compound  symmetry  method  magnetic moment [μ_B/atom]
Ag3TaTe2Se2  Cmm2  DFT-r2SCAN  0.00
La2HfTe4Se  Pnma  r²SCAN+rVV10  0.00
Ni11AuSn4Te8  P63/mmc  DFT (LDA)  0.00
TiSnO4  Pmma  r²SCAN+U  0.00
Ca2Sc3HfO8  Pmn21  DFT-r2SCAN  0.00
BaCaSn  P4/nmm  DFT-r2SCAN  0.00
AgScCl4  Cmmm  DFT-r2SCAN  0.00
Ir9CdSn8Bi2  P-3m1  DFT-r2SCAN  0.00
NaLiIn2Te4  I-4  HSE06+D3  0.00
CuVO3  P-1  r²SCAN+U  0.00
SnB2O5  P21/c  DFT-r2SCAN  0.00
Mg3Sn5O13  P-1  BEEF-vdW  0.00